Computed values

CH3O(ads) on Ru(0001) at a preadsorbed dmpd coverage of 1.3 nm⁻², 1.59 nm² cell, dmpd: 2,4-dimethylpentadienyl | rev-vdW-DF2 | shortest O–Ru bond length between adsorbate and surface: 2.15 Å | C–H bond distance in the adsorbate: 1.10 Å | C–O bond distance in the adsorbate: 1.43 Å